## W3MoSe6Te2 (space group Pmm2), Sb substituting for Te, 1 in 4
r²SCAN+D3(BJ) results
unit-cell edge length a: 3.355 angstrom
b: 13.54 angstrom
unit cell dimension c: 5.760 angstrom
average distance from the dopant site to its 3 nearest neighbors: 2.753 angstrom
ΔV_atom/V_atom: -0.042 %

## ordered In₀.₆Al₀.₄As (space group C2/m, monoclinic), neutral arsenic monovacancy (V_As) (site 2 of 3), calculated in a cell of 30 atoms
r2SCAN results
avg. 1NN radial relaxation around the defect (+ outward, − inward): 0.233 angstrom
maximum displacement of a host atom from its unrelaxed position: 0.302 angstrom

## Pd₃Mg₄ (space group R3̄, rhombohedral), copper atom occupying a palladium lattice site (Cu_Pd), 1 out of 12
HSE06 results
energy of substitution: 1.51 eV

## LuNa₃Cl₆ (space group R3̄, rhombohedral), neutral native chlorine interstitial (Clᵢ), calculated in a cell of 30 atoms
PBEsol results
total magnetic moment per cell: 1 Bohr magnetons
maximum local spin moment: 0.212 Bohr magnetons

## IrFeB (space group Fdd2, orthorhombic)
r2SCAN results
near-Fermi-level density of states (DOS, window half-width ≈ 0.4 eV): 0.475 states/eV per atom
DOS spin polarization near E_F: -53.86 %
maximum local spin moment: 2.975 Bohr magnetons

## Mg2PtAg3 (space group P2/m)
AM05 results
near-Fermi-level density of states (DOS, window half-width ≈ 0.4 eV): 0.300 states/eV per atom

## ordered Zr₃Mo₀.₅W₁.₅ (space group Amm2, orthorhombic)
PBEsol results
remark: doubtful: it relaxed to a cell whose proportions differ from the given one's by over 8%
volume per atom: 19.0 Å3/atom

## CoPtF6 (space group R-3)
PBEsol results
maximum local spin moment: 2.587 Bohr magnetons

## Ga₂Si₂O₇ (space group P2₁/c, monoclinic), (010) surface, 9.4 Å thin film
HSE06 results
electron affinity χ: 4.40 eV

## ScGdSi (space group I4/mmm, tetragonal)
r2SCAN results
near-Fermi-level density of states (DOS, window half-width ≈ 0.2 eV): 0.448 states/eV per atom
DOS spin polarization near E_F: 51.81 %
maximum local spin moment: 7.023 Bohr magnetons

## IrMgNa₂O₄ (space group P2/m, monoclinic)
MS-B86bl results
near-Fermi-level density of states (DOS, window half-width ≈ 0.4 eV): 0.375 states/eV per atom
DOS spin polarization near E_F: -46.77 %
maximum local spin moment: 0.607 Bohr magnetons

## ZnY₄Se₃ (space group I4/mmm, tetragonal), neutral zinc monovacancy (V_Zn), 32-atom supercell, referenced to the pure elements
PBEsol results
formation enthalpy: 1.14 eV